SiC (Cmc2₁, No. 36); r2SCAN meta-GGA; shear modulus 190 GPa; Young's modulus 443 GPa; vs experimental value: SiC (phase not stated): shear modulus = 187 GPa (ceramic), Young's modulus = 430 GPa
InSb₃S₆ (P2₁/m, No. 11); r2SCAN+rVV10; shear modulus 10 GPa; Young's modulus 25 GPa
IrMgCa₄ (F4̄3m, No. 216); r2SCAN meta-GGA; shear modulus 15 GPa; Young's modulus 39 GPa
SbNOF₆ (P1, No. 1); r2SCAN+rVV10; shear modulus 9 GPa; Young's modulus 25 GPa
BaLa2ZnO5 (I4/mcm); r2SCAN meta-GGA; shear modulus 59 GPa; Young's modulus 152 GPa
Ti3V2Sn3 (P63/mcm); r2SCAN meta-GGA; shear modulus 57 GPa; Young's modulus 147 GPa
Ni3SiO6 (R3); r2SCAN+U; shear modulus 121 GPa; Young's modulus 307 GPa
Os₃RuTi₄ (Im3̄m, No. 229); r2SCAN meta-GGA; shear modulus 140 GPa; Young's modulus 354 GPa
WTa₉ (P4/mmm, No. 123); r2SCAN meta-GGA; shear modulus 66 GPa; Young's modulus 179 GPa
GaCoV₆ (F4₁32, No. 210); r2SCAN meta-GGA; shear modulus 90 GPa; Young's modulus 232 GPa
Pd2Al2O7 (C2/m); r2SCAN meta-GGA; shear modulus 49 GPa; Young's modulus 124 GPa
SnGeO₄ (I4₁/a, No. 88); r2SCAN meta-GGA; shear modulus 61 GPa; Young's modulus 166 GPa
SrKSbO₃ (P2₁3, No. 198); r2SCAN meta-GGA; shear modulus 8 GPa; Young's modulus 23 GPa
Sn₁₉Zn₄Sr₃Ba (R3m, No. 160); r2SCAN+rVV10; shear modulus 17 GPa; Young's modulus 44 GPa
BaS₃ (P4̄2₁m, No. 113); r2SCAN meta-GGA; shear modulus 23 GPa; Young's modulus 58 GPa
AgCl (P6₃/mmc, No. 194); r2SCAN meta-GGA; shear modulus 7 GPa; Young's modulus 20 GPa; vs experimental value: AgCl (Fm-3m): Young's modulus = 20 GPa; AgCl (rocksalt, Fm-3m): shear modulus = 8.1 GPa